HSE06 gives V_O + H near the interface of a-ZrO2 on a-Al2O3 (at a depth of 0.1 Å in amorphous Al2O3 from interface 1) (remark: one site in one model; the passivant doesn't stay bonded at the defect; the defect moves or rebonds away from this site; includes a wider rearrangement of the stack; this method missed its lab check) a transition level above valence band of amorphous ZrO2 (+3/+1) of 3.70 eV.